First-principles data

amorphous tantalum germanium lanthanum silicon oxide (Ge/(Ta+Ge+La+Si) = 0.28, La/(Ta+Ge+La+Si) = 0.11, Si/(Ta+Ge+La+Si) = 0.11)
functional: r2SCAN with HSE06's shift
remark: a learned potential made the glass
calculated Tauc gap: 5.04 eV
refractive index at 633 nm: 1.900

amorphous Si50Y30Al20 oxynitride with 50% N
functional: r2SCAN+rVV10
remark: a learned potential made the glass
density: 3.752 g/cm³
Young's modulus: 148 GPa
mean coordination of the cations: 4.78
mean bond length: 1.995 Å
formation energy: -2.30 eV/atom

amorphous Fe0.85P0.1B0.05
functional: r²SCAN
remark: a learned potential made the glass
density: 7.291 g/cm³
mean coordination: 12.4
mean bond length: 2.548 Å
formation energy: -0.00341 eV/atom

amorphous Si oxynitride with 22% N
functional: r²SCAN
remark: a learned potential made the glass
static dielectric constant: 4.75

amorphous Te0.42Se0.3As0.2Sb0.08
functional: r2SCAN with HSE06's shift
remark: a learned potential made the glass; this method failed a lab check: Tauc gap, between like materials
calculated Tauc gap: 0.682 eV

amorphous As0.5Te0.35Sn0.15
functional: r2SCAN+rVV10
remark: a learned potential made the glass
density: 5.542 g/cm³
Young's modulus: 24.3 GPa
mean coordination: 2.90
mean bond length: 2.710 Å
formation energy: 0.0441 eV/atom

amorphous silicon aluminum oxynitride (Si0.79Al0.21O0.583N0.875)
functional: r2SCAN with HSE06's shift
remark: a learned potential made the glass
calculated Tauc gap: 5.12 eV
refractive index at 633 nm: 1.848

amorphous boron-nitrogen-hydrogen (40 at.% B, 14 at.% N and 46 at.% H, mass density 1.917 g cm⁻³)
functional: r2SCAN+rVV10
remark: a learned potential made the glass
Young's modulus: 149 GPa
mean coordination: 4.99
mean bond length: 1.689 Å
formation energy: -0.226 eV/atom
pressure: 14 GPa

amorphous B0.65Ba0.27Al0.08O1.36
functional: r2SCAN+rVV10
remark: a learned potential made the glass
density: 3.551 g/cm³
Young's modulus: 44.6 GPa
mean coordination of the cations: 4.69
mean bond length: 2.127 Å
formation energy: -2.85 eV/atom

amorphous silicon boron oxynitride (Si0.64B0.36O1.439N0.254)
functional: r2SCAN with HSE06's shift
remark: a learned potential made the glass
calculated Tauc gap: 5.80 eV
refractive index at 633 nm: 1.531

amorphous Te0.45Si0.25Se0.25Ge0.05
functional: r2SCAN with HSE06's shift
remark: a learned potential made the glass; this method failed a lab check: Tauc gap, between like materials
calculated Tauc gap: 1.02 eV

amorphous Si80La20 oxynitride with 30% N
functional: a learned potential
density: 3.459 g/cm³
number density: 72.98 atoms/nm³
mean coordination of the cations: 4.586

amorphous Te0.76Si0.24
functional: r2SCAN with HSE06's shift
remark: a learned potential made the glass; this method failed a lab check: Tauc gap, between like materials
calculated Tauc gap: 0.957 eV

amorphous S0.28Ga0.25Si0.25Se0.22
functional: r2SCAN with HSE06's shift
remark: a learned potential made the glass
refractive index at 1550 nm: 2.590

amorphous C-Si-B-N (25 at.% Si, 20 at.% B and 20 at.% N, balance C, mass density 2.934 g cm⁻³)
functional: r2SCAN with HSE06's shift
remark: a learned potential made the glass; this method failed a lab check: refractive index
refractive index at 633 nm: 2.637

amorphous gallium aluminum zinc indium oxide (Al/(Ga+Al+Zn+In) = 0.26, Zn/(Ga+Al+Zn+In) = 0.16, In/(Ga+Al+Zn+In) = 0.06)
functional: r2SCAN with HSE06's shift
remark: a learned potential made the glass
refractive index at 633 nm: 1.841

amorphous S-Si (20 at.% Si, balance S)
functional: a learned potential
density: 1.740 g/cm³
number density: 33.52 atoms/nm³
mean coordination: 2.409

amorphous hafnium lutetium oxynitride (Hf0.8Lu0.2O0.76N0.76)
functional: r2SCAN+rVV10
remark: a learned potential made the glass
density: 10.02 g/cm³
Young's modulus: 150 GPa
mean coordination of the cations: 5.80
mean bond length: 2.158 Å
formation energy: -2.70 eV/atom

amorphous aluminum silicon magnesium zirconium oxynitride (Al0.36Si0.31Mg0.17Zr0.16O0.66N0.66)
functional: r²SCAN
remark: a learned potential made the glass
static dielectric constant: 11.6

amorphous Ge0.35Te0.35As0.15Sn0.15
functional: r2SCAN+rVV10
remark: a learned potential made the glass
density: 5.631 g/cm³
Young's modulus: 33.1 GPa
mean coordination: 3.21
mean bond length: 2.712 Å
formation energy: 0.0306 eV/atom

amorphous Se0.55Ga0.3Si0.15
functional: r2SCAN with HSE06's shift
remark: a learned potential made the glass; this method failed a lab check: Tauc gap, between like materials
calculated Tauc gap: 1.76 eV

amorphous silicon aluminum oxynitride (Si0.6Al0.4O1.055N0.497)
functional: r2SCAN+rVV10
remark: a learned potential made the glass
density: 2.831 g/cm³
Young's modulus: 142 GPa
mean coordination of the cations: 4.13
mean bond length: 1.738 Å
formation energy: -2.37 eV/atom

amorphous C-Si (31 at.% Si, balance C, mass density 2.506 g cm⁻³)
functional: r2SCAN+rVV10
remark: a learned potential made the glass
Young's modulus: 214 GPa
mean coordination: 3.48
mean bond length: 1.769 Å
formation energy: 0.517 eV/atom
pressure: -1.3 GPa

amorphous Se0.441Ge0.24As0.18Te0.139
functional: r2SCAN+D3
remark: a learned potential made the glass
formation energy: -0.0739 eV/atom

amorphous Se0.56As0.26Ge0.18
functional: r2SCAN+rVV10
remark: a learned potential made the glass
density: 4.354 g/cm³
Young's modulus: 18.3 GPa
mean coordination: 2.62
mean bond length: 2.413 Å
formation energy: -0.104 eV/atom

amorphous SiAlBON (19 at.% Si, 14.4 at.% Al, 4.6 at.% B, 53.4 at.% O and 8.7 at.% N)
functional: r2SCAN+rVV10
remark: a learned potential made the glass
density: 2.627 g/cm³
Young's modulus: 102 GPa
mean coordination of the cations: 4.00
mean bond length: 1.690 Å
formation energy: -2.66 eV/atom

amorphous Si85B15 oxynitride with 58% N
functional: r2SCAN+rVV10
remark: a learned potential made the glass
density: 2.694 g/cm³
Young's modulus: 166 GPa
mean coordination of the cations: 3.83
mean bond length: 1.667 Å
formation energy: -1.71 eV/atom

amorphous As0.5Te0.41Sn0.09
functional: r2SCAN with HSE06's shift
remark: a learned potential made the glass; this method failed a lab check: Tauc gap, between like materials
calculated Tauc gap: 0.623 eV

amorphous silicon-boron-nitrogen-hydrogen (26 at.% Si, 13 at.% B, 49 at.% N and 12 at.% H, mass density 2.639 g cm⁻³)
functional: r²SCAN
remark: a learned potential made the glass
static dielectric constant: 7.14

amorphous B0.64C0.31N0.05 (mass density 2.525 g cm⁻³)
functional: r2SCAN with HSE06's shift
remark: a learned potential made the glass; this method failed a lab check: refractive index
refractive index at 633 nm: 3.225

amorphous Nb58Bi42 oxide
functional: r2SCAN+rVV10
remark: a learned potential made the glass
density: 6.240 g/cm³
Young's modulus: 60.4 GPa
mean coordination of the cations: 5.68
mean bond length: 2.115 Å
formation energy: -2.36 eV/atom

amorphous Si0.58B0.33Ti0.09O1.84
functional: r2SCAN with HSE06's shift
remark: a learned potential made the glass
refractive index at 633 nm: 1.517